First-principles data

According to HSE06//r²SCAN+rVV10, the reaction HCl(g) → HCl(surface, split or whole) on α-cristobalite SiO2(101) with 4.9 single silanols per nm², after adsorbing 4.9 HCl per nm² (1.63 nm² cell) (remark: not checked against measurements) has a mean reaction energy between zero coverage and this coverage of -0.35 eV and an average ΔE of reaction over the coverage range from 3.7 per nm² to the present coverage of -0.38 eV. According to rev-vdW-DF2//r²SCAN+rVV10, the reaction 1/2 N2(g) → N(surface) on initially bare Al(110), after adsorbing 17.8 N per nm² (0.90 nm² cell) (remark: r2SCAN+rVV10 missed its lab check; a rebuilt layer, which a real surface needn't reach) has a mean reaction energy between zero coverage and this coverage of -2.27 eV and an average ΔE of reaction over the coverage range from 13.3 per nm² to the present coverage of -2.49 eV. According to HSE06//r²SCAN+rVV10, the reaction HF(g) → HF(surface, split or whole) on rearranged configuration of F-bearing a-Al$_{2}$O$_{3}$ after HF adsorption at 3.6 molecules/nm² (1.11 nm² surface cell) (remark: not checked against measurements; a rebuilt layer, which a real surface needn't reach; one patch of a glass that a learned potential made) has a mean reaction energy between zero coverage and this coverage of -1.25 eV and an average ΔE of reaction over the coverage range from 1.8 per nm² to the present coverage of -1.16 eV. According to r²SCAN+rVV10, the reaction OH(surface) + 1/2 Cl2(g) → Cl(surface) + 1/2 O2(g) + 1/2 H2(g) on Si(100)-(2×1), with one OH and one H on each dimer, and every OH on the same side of the row, after replacing 1.7 OH per nm² by Cl (1.18 nm² cell) (remark: this method missed its lab check on metals) has a mean reaction energy between zero coverage and this coverage of 1.31 eV. At the rev-vdW-DF2//r²SCAN+rVV10 level, the reaction OH(surface) + 1/2 Br2(g) → Br(surface) + 1/2 O2(g) + 1/2 H2(g) on amorphous HfO$_{2}$ surface with a starting OH density of 6.7 nm⁻², of which 1.7 nm⁻² has been replaced by bromine (1.20 nm² surface cell) (remark: not checked against measurements; a rebuilt layer, which a real surface needn't reach; one patch of a glass that a learned potential made) shows a mean reaction energy between zero coverage and this coverage of 1.44 eV. According to r²SCAN+rVV10, the reaction NH3(g) → N(surface) + 3/2 H2(g) on N-adsorbed Ge(100) (θ = 3.1 N/nm², clean starting surface: p(2×2), buckled dimers) (1.28 nm² surface cell) (remark: this method missed its lab check on metals; a rebuilt layer, which a real surface needn't reach) has a mean reaction energy between zero coverage and this coverage of 1.10 eV. According to RPBE//r²SCAN+rVV10, the reaction 1/2 H2(g) → H(surface) on H-adsorbed Cu(111) (θ = 6.1 H/nm², initially adsorbate-free surface) (0.66 nm² surface cell) (remark: r2SCAN+rVV10 missed its lab check) has a mean reaction energy between zero coverage and this coverage of -0.08 eV and an average ΔE of reaction over the coverage range from 4.6 per nm² to the present coverage of -0.09 eV. According to HSE06//r²SCAN+rVV10, the reaction O(surface) + F2(g) → 2 F(surface) + 1/2 O2(g) on rearranged form of fluorinated β-Ga2O3(010), with terminal F and bridging F, after replacing 2.9 O per nm² by 2 F each (1.37 nm² cell) (remark: not checked against measurements; a rebuilt layer, which a real surface needn't reach) has a mean reaction energy between zero coverage and this coverage of -4.04 eV. At the r²SCAN+rVV10 level, the reaction HF(g) → HF(surface, split or whole) on initially bare amorphous InGaZnO4, after adsorbing 1.7 HF per nm² (1.16 nm² cell) (remark: not checked against measurements; a rebuilt layer, which a real surface needn't reach; one patch of a glass that a learned potential made) shows a mean reaction energy between zero coverage and this coverage of -1.96 eV and an average ΔE of reaction over the coverage range from 0.9 per nm² to the present coverage of -1.88 eV. At the RPBE//r²SCAN+rVV10 level, the reaction Br(g) → Br(surface) on initially bare Mo(110), after adsorbing 4.8 Br per nm² (0.84 nm² cell) (remark: r2SCAN+rVV10 missed its lab check) shows a mean reaction energy between zero coverage and this coverage of -3.43 eV. At the r²SCAN+rVV10 level, the reaction 1/2 Cl2(g) → Cl(surface) on Cl-adsorbed Pt(111) (θ = 11.2 Cl/nm², initially adsorbate-free surface) (0.80 nm² surface cell) (remark: this method missed its lab check; a rebuilt layer, which a real surface needn't reach; r2SCAN+rVV10's magnetism here may be an artefact) shows a mean reaction energy between zero coverage and this coverage of -1.31 eV and an average ΔE of reaction over the coverage range from 7.5 per nm² to the present coverage of -0.92 eV. At the HSE06//r²SCAN+rVV10 level, the reaction OH(surface) + 1/2 Cl2(g) → Cl(surface) + 1/2 O2(g) + 1/2 H2(g) on β-Si$_{3}$N$_{4}$(0001) carrying OH at 6.0 per nm² and NH at 6.0 per nm², with 0.7 OH per nm² converted to Cl (1.50 nm² surface cell) (remark: not checked against measurements; the starting surface has a lower form) shows a mean reaction energy between zero coverage and this coverage of 1.96 eV. According to RPBE//r²SCAN+rVV10, the reaction N(surface) + 3/2 Cl2(g) → 3 Cl(surface) + 1/2 N2(g) on initially bare TiN(100), after replacing 1.4 N per nm² by 3 Cl each (0.71 nm² surface cell) (remark: not checked against measurements) has a mean reaction energy between zero coverage and this coverage of -4.54 eV. According to RPBE//r²SCAN+rVV10, the reaction Cl(g) → Cl(surface) on initially bare Pd(110), after adsorbing 4.7 Cl per nm² (0.86 nm² cell) (remark: r2SCAN+rVV10 missed its lab check; its electronic state is in doubt; r2SCAN+rVV10's magnetism here may be an artefact) has a mean reaction energy between zero coverage and this coverage of -2.74 eV. At the r²SCAN+rVV10 level, the reaction NH2(surface) + HCl(g) → Cl(surface) + NH3(g) on AlN(10-10), with one NH2 on each top Al and one H on each top N, after replacing 1.1 NH2 per nm² by Cl (0.93 nm² surface cell) (remark: not checked against measurements) shows a mean reaction energy between zero coverage and this coverage of -1.04 eV. According to RPBE//r²SCAN+rVV10, the reaction S(g) → S(surface) on S-adsorbed Ni(111) (θ = 1.6 S/nm², initially adsorbate-free surface) (0.62 nm² surface cell) (remark: r2SCAN+rVV10 missed its lab check; its electronic state is in doubt) has a mean reaction energy between zero coverage and this coverage of -4.56 eV.